First-principles data

crystal; symmetry; theory; result
Zr2PdH2; I4/mmm; r2SCAN; "unscreened Drude ħω_p 4.90 eV; lowest principal unscreened plasma frequency 4.77 eV; plasmonic FOM (−Re ε/Im ε) at 633 nm 0.44; solar absorptivity of the opaque material 43 %; luminous transmittance of a 10 nm thick film 46 %; average interband dielectric loss factor ε″ over the 800–2500 nm band 29"
YRhIn; P-62m; r2SCAN; "unscreened Drude ħω_p 3.35 eV; lowest principal unscreened plasma frequency 2.87 eV; lowest plasmon excitation energy 13.20 eV; solar absorptivity of the opaque material 41 %; luminous transmittance of a 10 nm thick film 28 %; hyperbolic bandwidth 0.00 eV"
tetragonal InRh₄Mg₂Sc; P4/mmm, tetragonal; r2SCAN; "unscreened Drude ħω_p 5.02 eV; lowest principal unscreened plasma frequency 4.78 eV; lowest plasmon excitation energy 14.39 eV; plasmonic FOM (−Re ε/Im ε) at 633 nm 0.09; solar absorptivity of the opaque material 42 %; luminous transmittance of a 10 nm thick film 26 %"
cubic SnAlGa; F-43m, cubic; r2SCAN; "unscreened Drude ħω_p 2.71 eV; lowest plasmon excitation energy 13.61 eV; plasmonic FOM (−Re ε/Im ε) at 633 nm 3.0; solar absorptivity of the opaque material 14 %; luminous transmittance of a 10 nm thick film 22 %; average interband dielectric loss factor ε″ over the 800–2500 nm band 170"
orthorhombic RhRu₆V₅; Immm, orthorhombic; r2SCAN; "unscreened Drude ħω_p 3.18 eV; lowest principal unscreened plasma frequency 2.83 eV; lowest plasmon excitation energy 10.92 eV; solar absorptivity of the opaque material 34 %; luminous transmittance of a 10 nm thick film 7 %; hyperbolic bandwidth 0.00 eV"
cubic RuNiFeGe; F-43m, cubic; r2SCAN; "unscreened Drude ħω_p 5.02 eV; lowest plasmon excitation energy 19.79 eV; solar absorptivity of the opaque material 46 %; luminous transmittance of a 10 nm thick film 17 %; average interband dielectric loss factor ε″ over the 800–2500 nm band 16"
tetragonal Bi₄InSr₂; P-4m2, tetragonal; r2SCAN+rVV10; "unscreened Drude ħω_p 3.93 eV; lowest principal unscreened plasma frequency 0.89 eV; lowest plasmon excitation energy 1.91 eV; width of the transparency window above the plasmon 0.00 eV; solar absorptivity of the opaque material 46 %; luminous transmittance of a 10 nm thick film 41 %"
tetragonal RhPt₂Ge; P4/mmm, tetragonal; r2SCAN; "unscreened Drude ħω_p 3.65 eV; lowest principal unscreened plasma frequency 3.53 eV; lowest plasmon excitation energy 20.90 eV; solar absorptivity of the opaque material 41 %; luminous transmittance of a 10 nm thick film 9 %; hyperbolic bandwidth 0.00 eV"
CoNi; Pmmn; r2SCAN; "unscreened Drude ħω_p 6.86 eV; lowest principal unscreened plasma frequency 6.46 eV; plasmonic FOM (−Re ε/Im ε) at 633 nm 0.42; solar absorptivity of the opaque material 29 %; luminous transmittance of a 10 nm thick film 15 %; hyperbolic bandwidth 0.00 eV"
monoclinic AuIrLa₄; P2₁/m, monoclinic; r2SCAN; "unscreened Drude ħω_p 2.87 eV; lowest principal unscreened plasma frequency 2.59 eV; lowest plasmon excitation energy 11.51 eV; plasmonic FOM (−Re ε/Im ε) at 633 nm 0.67; solar absorptivity of the opaque material 37 %; luminous transmittance of a 10 nm thick film 35 %"
tetragonal Ir₄HfSc₃; I4/mmm, tetragonal; r2SCAN; "unscreened Drude ħω_p 5.61 eV; lowest principal unscreened plasma frequency 2.94 eV; lowest plasmon excitation energy 13.02 eV; plasmonic FOM (−Re ε/Im ε) at 633 nm 0.39; solar absorptivity of the opaque material 41 %; luminous transmittance of a 10 nm thick film 40 %"
monoclinic BiY₅Se₄; C2/m, monoclinic; r2SCAN+rVV10; "unscreened Drude ħω_p 4.18 eV; lowest principal unscreened plasma frequency 3.56 eV; lowest plasmon excitation energy 16.75 eV; plasmonic FOM (−Re ε/Im ε) at 633 nm 0.17; solar absorptivity of the opaque material 46 %; luminous transmittance of a 10 nm thick film 68 %"